3C-SiC (F-43m) with Pb on 3.12% of the Si sites (1.5×10²¹ cm⁻³), periodic array of neutral dopants, at the undoped r2SCAN lattice, site symmetry -43m / r²SCAN (remark: not checked against measurements) / mean bond distance between the lead atom and its first neighbours: 2.144 Å / distance of Pb from the ideal lattice position: 0.00 Å / avg. NN bond length of the replaced host atom (undoped): 1.887 Å